N on O's site in amorphous InGaZnO4 of low density (4.75 g/cm³), at an O site originally bonded to Ga at 1.84 Å, Ga at 2.02 Å, In at 2.25 Å, Zn at 2.35 Å | DD-PBE0 (remark: a learned potential made the glass; not checked against measurements, and a related check on crystals missed; one site in one model) | (-1/+1) charge transition level below the CBM 1.52 eV | (-1/+1) charge transition level above the VBM 2.58 eV
bond cleavage in adsorbed (CH3)3CN yielding CH3C(CH2)(CH3)N* + H* on the Mo/Si termination of tetragonal MoSi2(110) | rev-vdW-DF2 | length of the breaking C-H bond in the transition state 1.68 angstrom | ν_imag of the transition state (magnitude, slab frozen) 721 cm-1 | Q_ads^TS (Bader, net) -1.77 e | zero-point energy correction to the forward activation energy -0.15 eV
P42/nmc-phase HfO2 whose cation sites are 12.5% V and whose anion sites are 6.25% N, zero pressure, one Hf28V4O60N4 SQS | r2SCAN meta-GGA (remark: not checked against measurements; the tetragonal cell is distorted, and is tetragonal only on average) | computed band-gap energy (counting any defect levels) 2.5 eV
Mo-substitutional Pt in freestanding ML 2H-MoTe2 | rev-vdW-DF2 | stable charge state at midgap Fermi level 0.00 e
gas-phase reaction SnMe2(NMe2)2 → SnMe(NMe2)2 + Me | PBE0-D3(BJ) | length of the Sn-C bond to the dissociating ligand before dissociation 2.133 angstrom | total Wiberg-Mayer bond order to the leaving ligand 0.88 | compliance-based force constant of the bond that breaks 221 N/m | Σq_Bader over the atoms of the leaving ligand, reactant state -0.37 e | ΔE_elec for dissociation into unrelaxed fragments 338 kJ/mol
LaRhSi3 (space group I4mm), r2SCAN structure | GGA-PBEsol | ⟨vF⟩ 5.81 ×10⁵ m/s
D022 Al3Hf (space group I4/mmm), D022 structure | GGA-PBEsol (remark: not checked against measurements) | specific Sharvin conductance, (001) plane 0.472 ×10¹⁵ S/m² | specific Sharvin conductance, (100) plane 0.522 ×10¹⁵ S/m² | specific Sharvin conductance, (110) plane 0.464 ×10¹⁵ S/m² | specific Sharvin conductance, (101) plane 0.517 ×10¹⁵ S/m² | specific Sharvin conductance, (111) plane 0.473 ×10¹⁵ S/m² | average Sharvin conductance per unit area over all plane orientations 0.494 ×10¹⁵ S/m²
dissociation of adsorbed CH3C(CH3)CH3 into adsorbed CH3C(CH2)CH3 and H on Ru(0001) | r²SCAN+rVV10//rev-vdW-DF2 (remark: not checked against measurements) | ΔE_rxn (species adsorbed separately) -0.90 eV
isolated neutral B–Na atom pair, pair energy minus the sum of the isolated-atom energies, lowest state found | scalar-relativistic r²SCAN (remark: not checked against measurements) | interaction energy at a separation of 1.2 Å 8.537 eV | interaction energy at a separation of 1.3 Å 6.151 eV | interaction energy at a separation of 1.4 Å 4.332 eV | interaction energy at a separation of 1.5 Å 2.923 eV | interaction energy at a separation of 1.6 Å 1.838 eV | interaction energy at a separation of 1.8 Å 0.424 eV
product complex of the gas-phase reaction Ru(EtCp)(dmpd) + Si(NH2)4 → Ru(NHSi(NH2)3)(dmpd) + EtCpH, singlet; second reactant: a molecular model of an amino group; surface modeled: silicon nitride; EtCpH: 1-ethylcyclopentadiene, dmpd: 2,4-dimethylpentadienyl | ωB97M-V//ωB97X-D3(BJ) (remark: not checked against measurements) | enthalpy relative to the separated reactants at 298 K 123.9 kJ/mol
Ca-substituted wurtzite ZnO (8.33% cation-site substitution), (0001) thin film under -1% biaxial strain, one quasirandom Zn44Ca4O48 supercell | r²SCAN+rVV10 | mean Zn charge state from Bader partitioning, positive for electron loss 1.28 e | mean Ca charge state from Bader partitioning, positive for electron loss 1.53 e | mean O charge state from Bader partitioning, positive for electron loss -1.30 e
N dangling bond (backed by three Si) near the interface of Si3N4 on Si(111), 5.2 Å into the amorphous Si3N4 from interface 1, total charge 0, reaction: N• + H2 → N-H + H | r²SCAN+rVV10 + transition-state theory with a kT/h prefactor (remark: one path at one site in one model; not checked against measurements) | log10(k_reverse [s⁻¹]) at 125 °C, incl. ZPE 10.1 | log10(k_reverse [s⁻¹]) at 400 °C, incl. ZPE 11.5
gaseous Ni(CO)2(py), name: dicarbonyl(pyridine)nickel | binary-encounter-Bethe (BEB) theory on Hartree-Fock orbitals with an ωB97M-V threshold (remark: not checked against measurements; its ionization threshold is unsure; Hartree-Fock's electronic state may differ from DFT's) | total ionization cross section at an incident electron energy of 8 eV 0.144 Å² | total ionization cross section at an incident electron energy of 10 eV 0.366 Å² | total ionization cross section at an incident electron energy of 12 eV 0.956 Å² | total ionization cross section at an incident electron energy of 15 eV 2.14 Å² | total ionization cross section at an incident electron energy of 20 eV 5.14 Å² | total ionization cross section at an incident electron energy of 30 eV 11.0 Å²
W (space group Im-3m), Ga_{W} defect | LAK + defect scattering theory (remark: spin-orbit coupling would change it) | Δρ0/c in the dilute limit 13.8 μΩ cm per at.%
N2H4/β-Si3N4(0001) with 6.0 NH2 and 6.0 NH per nm², molecularly adsorbed at 0.67 per nm² | r²SCAN+rVV10 (remark: not checked against measurements) | Ead (negative values indicate attraction to the surface) -0.44 eV
ring cleavage of surface-bound cyclo[C(O)CCHCHCCHCHCH2] to give the open-chain species CCHCHCCHCHCH2CO* on Rh(211) | rev-vdW-DF2 | length of the breaking C-C bond at the TS 1.84 angstrom | ν_imag of the transition state (magnitude, slab frozen) 488 cm-1 | Q_ads^TS (Bader, net) -0.86 e | zero-point energy correction to the forward activation energy -0.05 eV